Calculations on the (001) surface of Au6Ag5Ge in Immm (18.3 Å film) with HSE06 (remark: doubtful: it includes the strain energy of another functional's geometry) yield a specific surface energy of 0.92 J m-2.